Sr7Pd4O15 (space group Pc) | r²SCAN | first-order pressure coefficient of the electronic gap: 8.7 meV/GPa | calculated volumetric deformation potential of the energy gap: -0.92 eV | calculated change in the smallest direct energy gap per unit volumetric strain: -0.65 eV | bulk modulus under hydrostatic loading: 106 GPa
monoclinic RhAuBi4 (space group C2/c) | r2SCAN+rVV10 | mean imaginary dielectric constant ε₂ due to interband transitions at wavelengths of 800 to 2500 nm: 41
triclinic InGaS3 (space group P1) | r2SCAN+rVV10 | conduction-band mass along the layers: 0.25 m0 | me* (DOS): 0.26 m0 | Nc at 300 K: 3.3e+18 cm⁻³ | ΔE to next CB: 1.28 eV | effective hole mass: 5.3 m0 | hole eff. mass (in-plane): 4.5 m0
hexagonal Zr3NiRh2Zn3 (space group P-62m) | r²SCAN | real permittivity ε′ at 633 nm: 3.8 | ε2 at 633 nm: 24